Formula & Case & Method & Remark & q_Bader of the reacting O atom at the transition state [e] & q_Bader of the reacting H atom at the transition state [e] & q_Bader of the reacting Hf atom at the transition state [e] & q_Bader of the reacting Cl atom at the transition state [e] \\
\hline
amorphous SiO2 surface with an OH density of 4.1 nm⁻² & reaction O-H* + HfCpCl3 → O-Hf(C5H5)Cl2* + HCl (HfCpCl3 = trichloro(cyclopentadienyl)hafnium) at a full inhibitor layer of bis(dimethylamino)dimethylsilane (bound by SiMe2(NMe2)2 + H* → SiC4H12N* + C2H7N; 2.1 per nm²), less one molecule per cell,, 1.45 nm² surface unit cell & r²SCAN+rVV10 & one patch of a glass that a learned potential made; the reference layer relaxed to a lower form; the slab has a lower form & -1.50 & 0.43 & 2.40 & -0.47 \\